Simulation summary

| compound | system | theory | remark | nuclear quadrupole coupling constant C_Q of ⁷¹Ga [MHz] |
|---|---|---|---|---|
| Ga$_{2}$O$_{3}$ in the amorphous phase | Ga atom (bonded to 6 O; 2.85 Å from the defect) at interstitial H (charge -1; as H on metal; nearest metals Ga at 1.6 Å, Ga at 1.8 Å, Ga at 2.8 Å, Ga at 2.8 Å and Ga at 3.0 Å) | LAK on r2SCAN geometries | such values missed their lab check; a learned potential made the glass; usually not the lowest form at this charge; includes a lasting rearrangement of the glass | 14.2 |